First-principles data

H loss from cyclo[C(CC)CHCHCHCHCH]* to the surface, giving cyclo[C(CC)CCHCHCHCH]* + H*, on Ru(10-15) / RPBE//rev-vdW-DF2 / Ea from the adsorbed reactant 0.82 eV
monoclinic HfO2 (P21/c), C on O's site next to Nb on Hf's site, charge +3, at a 3-fold site of O, C1 symmetry, local vibrational mode: the only one / r2SCAN (remark: its lab check passed, but had no case like this; the structure may be metastable in r2SCAN) / harm. freq. 921 cm⁻¹ / vibrational frequency in the harmonic approximation with the defect's C labelled as ¹³C rather than ¹²C 892 cm⁻¹
the gas-phase dissociative electron attachment e⁻ + GaMe2(Me-amd) → GaMe2⁻ + Me-amd, Me-amd: N,N'-dimethylacetamidinato / B2GP-PLYP-D3(BJ)//ωB97X-D3(BJ) (remark: not checked against measurements) / thermodynamic threshold energy at 0 K 3.42 eV
Cl-doped Rh(111) (one substitutional dopant, site 4.3 Å below the surface) / r2SCAN+rVV10 on rescaled rev-vdW-DF2 geometries (remark: the same calculation in rev-vdW-DF2 missed its lab check on pure metals; the slab may have a lower magnetic state) / substitution energy ΔE_sub (Cl source: HCl gas minus 0.5 H2, Rh sink: solid Rh) 3.64 eV